[r2SCAN meta-GGA] palladium indium lead selenide (Pd3InPbSe2) (space group R-3m): formation energy = -0.47 eV/atom
[r2SCAN with the coupling to phonons] strontium rhodium iridium boride (Sr2RhIr4B4) (space group Fmmm): Sommerfeld coefficient γ in r2SCAN = 18.93 mJ/(mol K²)
[r2SCAN, averaged at 300 K] Sn2SeI2 (space group R-3m): mean hole mass = 0.26 mₑ
[r2SCAN+rVV10] sodium barium bismuth telluride (NaBaBiTe) (space group P21/m): volume = 35.0 Å³/atom
[r2SCAN meta-GGA] lithium cerium nitride (Li2CeN2) (space group P-3m1): shear modulus = 68 GPa
[r2SCAN meta-GGA] promethium ruthenium phosphide (PmRu2P2) (space group I4/mmm) (remark: 4f levels left out): calculated band gap = 0.00 eV
[r2SCAN+rVV10] ThAsPo (space group P4/nmm): magnetic moment = 0.00 μB/atom
[PBEsol with the coupling to phonons] scandium technetium silicide (Sc2TcSi) (space group Fm-3m): Sommerfeld coefficient γ = 6.72 mJ/(mol K²)